DFT (LDA) run on hexagonal ScAu3 [P63/mmc, #194], (0001) facet, film thickness 9.6 Å finished: work function = 4.75 eV